NpSeBr9 (P21/m) by r2SCAN+rVV10 -> energy of formation -0.78 eV per atom
SnSr2SbS5 (Cmc21) by r2SCAN+rVV10 -> energy of formation -1.27 eV per atom